Simulation summary

InGaZnO4 with an amorphous structure, Zn atom (bonded to 4 O; 3.37 Å from the defect) at an O vacancy (charge 0; the missing O was bonded to 1 In and 2 Ga; nearest metals Ga at 1.6 Å, Ga at 1.8 Å, In at 2.3 Å, Zn at 2.9 Å and Zn at 3.0 Å)
functional: r²SCAN
remark: such values missed their lab check; a learned potential made the glass; the sign means little, as η is near 1
C_Q (e²qQ/h) of ⁶⁷Zn: -30.0 MHz
electric field gradient asymmetry parameter: 0.98